DFT results

Calculations on an O atom (neighbours Ga at 1.90 Å (which has 5 O), Zn at 2.07 Å (5 O), In at 2.20 Å (6 O), In at 2.27 Å (7 O)) in amorphous In-Ga-Zn-O (In:Ga:Zn = 10:1:1) (defect-free, melt-quenched sample 3, broadened by 1 eV, energy scale aligned to the experimental peak of ZnO) with r2SCAN with half a core hole (remark: such values missed their lab check; a learned potential made the glass) yield an O K-edge absorption threshold (taken at a cross-section of 0.25 Mb) of 531.72 eV, a centre of gravity of the oxygen K-edge X-ray absorption spectrum over 528–548 eV of 539.03 eV, an oxygen K-edge absorption peak energy (1st of 3 peaks) of 535.4 eV, an O K-edge XAS peak position (peak 2 of 3) of 537.1 eV and a photon energy at the 3rd of 3 O K-edge absorption maxima of 541.0 eV.
Calculations on an O atom (neighbours Zn at 1.94 Å (which has 4 O), Zn at 2.00 Å (4 O), In at 2.12 Å (6 O), In at 2.15 Å (6 O)) in a-InZnO (In:Zn = 1:3) (defect-free, melt-quenched sample 4, broadened by 1 eV, energy scale aligned to the experimental peak of ZnO) with LAK with a full core hole on r2SCAN geometries (remark: such values missed their lab check; a learned potential made the glass) yield an O K-edge absorption threshold (taken at a cross-section of 0.25 Mb) of 532.42 eV, a centre of gravity of the oxygen K-edge X-ray absorption spectrum over 528–548 eV of 538.52 eV, an oxygen K-edge absorption peak energy (1st of 2 peaks) of 534.3 eV and an O K-edge XAS peak position (peak 2 of 2) of 538.2 eV.